First-principles data

Within r2SCAN+rVV10, cobalt incorporated on the nickel sublattice (CoNi) in nickel silicide (Ni2Si3) [P6_3/mmc] (1 in 12) is found to have a density of states within about 0.4 eV of the Fermi energy of 0.277 states/eV per atom. Within r2SCAN meta-GGA, indium incorporated on the copper sublattice (InCu) in Pt-Cu-Al compound Pt2CuAl [P4/mmm] (12.5% In) is found to have a density of states within about 0.4 eV of the Fermi energy of 0.213 states/eV per atom. scandium nickel selenide (Sc2Ni2Se7) [Fd-3m] was studied in mBEEF, where its density of states within about 0.4 eV of the Fermi energy equals 0.360 states/eV per atom. Within HSE06 hybrid DFT, a neutral missing silver atom (VAg) in Sr-Pd-Ag compound Sr5Pd2Ag [Fmmm] (32-atom cell) is found to have a density of states within about 0.4 eV of the Fermi energy of 0.520 states/eV per atom. Within r2SCAN meta-GGA, scandium incorporated on the gadolinium sublattice (ScGd) (18-fold site) in gadolinium nickel arsenide (Gd2Ni12As7) [P-6] (1 in 4) is found to have a density of states within about 0.4 eV of the Fermi energy of 0.567 states/eV per atom, a spin polarisation in the vicinity of the Fermi level of -3.04 %, a net μ_spin per cell of 21.57 μB and a largest atomic spin magnetic moment of 7.093 μB. Within r2SCAN meta-GGA, the Ni-Sn compound Ni5Sn7 [I4mm] is found to have a density of states within about 0.4 eV of the Fermi energy of 0.413 states/eV per atom. The neutral bromine self-interstitial (Br_i) in Cs2NbBr2I4 [I4/mmm] (36-atom cell) was studied in DFT-LDA, where its density of states within about 0.4 eV of the Fermi energy equals 0.736 states/eV per atom. Cadmium incorporated on the niobium sublattice (CdNb) (site 2 of 2) in β-NbPt3 (1 in 8) was studied in r2SCAN+SOC, where its density of states within about 0.4 eV of the Fermi energy equals 0.559 states/eV per atom. A neutral Hf vacancy (next to 3 C and 3 N) in Hf6C3N2O [P-1] (36-atom cell) was studied in r2SCAN+SOC, where its density of states within about 0.4 eV of the Fermi energy equals 0.201 states/eV per atom. Within WC, the Pd-Ni-Zn compound Pd2NiZn [Fm-3m] is found to have a density of states within about 0.4 eV of the Fermi energy of 1.253 states/eV per atom, a spin polarisation in the vicinity of the Fermi level of -53.71 % and a largest atomic spin magnetic moment of 0.547 μB. Within optB88-vdW, the neutral zinc self-interstitial (Zn_i) in strontium zinc antimonide (SrZn3Sb3) [R-3] (28-atom cell) is found to have a density of states within about 0.4 eV of the Fermi energy of 0.240 states/eV per atom. Within mBEEF, zirconium incorporated on the barium sublattice (ZrBa) in barium strontium indium oxide (Ba2SrInO) [P4/mmm] (1 in 12) is found to have a density of states within about 0.4 eV of the Fermi energy of 0.551 states/eV per atom. Germanium incorporated on the titanium sublattice (GeTi) (next to 10 Pd and 4 Ti) in Ti-Pd compound Ti3Pd5 [P4/mmm] (1 in 12) was studied in DFT (PBEsol), where its density of states within about 0.4 eV of the Fermi energy equals 0.819 states/eV per atom. Within r2SCAN meta-GGA, a neutral missing molybdenum atom (VMo) (next to 8 Mo) in Ta-Mo compound Ta3Mo5 [Im-3m] (32-atom cell) is found to have a density of states within about 0.4 eV of the Fermi energy of 0.680 states/eV per atom. A neutral H interstitial in La5GeSe4 [I4/m] (30-atom cell) was studied in r2SCAN-L, where its density of states within about 0.4 eV of the Fermi energy equals 0.478 states/eV per atom. Within DFT (PBEsol), a neutral arsenic antisite on the niobium site (AsNb) (site 1 of 6) in TaNb3AsP3 [Cm] (32-atom cell) is found to have a density of states within about 0.4 eV of the Fermi energy of 0.352 states/eV per atom. Within DFT (PBEsol), tin incorporated on the tantalum sublattice (SnTa) (next to 4 Ga, 8 Ta and 3 Zr) in Zr-Ta-Ga compound ZrTa3Ga2 [Fmm2] (1 in 18) is found to have a density of states within about 0.4 eV of the Fermi energy of 0.495 states/eV per atom. zirconium gallium nitride (Zr10Ga6N) [P-31m] was studied in HSE06 hybrid DFT, where its density of states within about 0.4 eV of the Fermi energy equals 0.597 states/eV per atom. Within HSEsol, silver incorporated on the molybdenum sublattice (AgMo) in Ti-Nb-Mo compound TiNbMo2 [P4/mmm] (1 in 16) is found to have a density of states within about 0.4 eV of the Fermi energy of 0.841 states/eV per atom. Within DFT-LDA, the Ir-Pt-Al compound Ir3PtAl4 [Pmmm] is found to have a density of states within about 0.4 eV of the Fermi energy of 0.249 states/eV per atom. A neutral Sn-on-Ti antisite (8-fold site) in Ti5Sn3O [P63/mcm] (36-atom cell) was studied in DFT-LDA, where its density of states within about 0.4 eV of the Fermi energy equals 0.728 states/eV per atom. the Mo-Mn-Fe-Ga compound MoMnFeGa [F-43m] was studied in r2SCAN meta-GGA, where its density of states within about 0.4 eV of the Fermi energy equals 0.370 states/eV per atom. the La-Mn-Sn compound La3Mn4Sn4 [Immm] was studied in r2SCAN meta-GGA (remark: not the ground state), where its density of states within about 0.4 eV of the Fermi energy equals 0.657 states/eV per atom, its spin polarisation in the vicinity of the Fermi level equals -62.99 % and its largest atomic spin magnetic moment equals 4.202 μB. Within HSE06 hybrid DFT, lead incorporated on the aluminum sublattice (PbAl) in Mo-Co-Al compound Mo3Co3Al2 [R32] (1 in 8) is found to have a density of states within about 0.4 eV of the Fermi energy of 0.629 states/eV per atom. the Ag-Zn-In compound Ag3ZnIn8 [Pm-3m] was studied in DFT (PBEsol), where its density of states within about 0.4 eV of the Fermi energy equals 0.389 states/eV per atom. Within HSE06 hybrid DFT, Pb substituting for Sn (6-fold site) in Ir2PdSn4 [R-3m] (1 in 16) is found to have a density of states within about 0.4 eV of the Fermi energy of 0.344 states/eV per atom. A neutral missing palladium atom (VPd) in La-Pd-Zn compound La2PdZn [P2_1/m] (32-atom cell) was studied in DFT (PBEsol), where its density of states within about 0.4 eV of the Fermi energy equals 1.050 states/eV per atom. CrIr7 [Fm-3m] was studied in r2SCAN meta-GGA, where its density of states within about 0.4 eV of the Fermi energy equals 0.797 states/eV per atom, its spin polarisation in the vicinity of the Fermi level equals 16.31 % and its largest atomic spin magnetic moment equals 2.744 μB. Within HSE06 hybrid DFT, a neutral hafnium antisite on the indium site (HfIn) in Hf-Zn-In compound Hf2Zn3In [Fmmm] (36-atom cell) is found to have a density of states within about 0.4 eV of the Fermi energy of 0.387 states/eV per atom. the W-Cr-Ga compound WCr4Ga [F-43m] was studied in HSE06 hybrid DFT, where its density of states within about 0.4 eV of the Fermi energy equals 0.387 states/eV per atom. Within DFT (PBEsol), scandium indium bismuth oxide (Sc4InBiO) [P2_1/m] is found to have a density of states within about 0.4 eV of the Fermi energy of 0.787 states/eV per atom. Gallium incorporated on the silicon sublattice (GaSi) in zirconium nickel silicide (ZrNi2Si2) [I4/mmm] (10% Ga) was studied in mTASK, where its density of states within about 0.4 eV of the Fermi energy equals 0.551 states/eV per atom.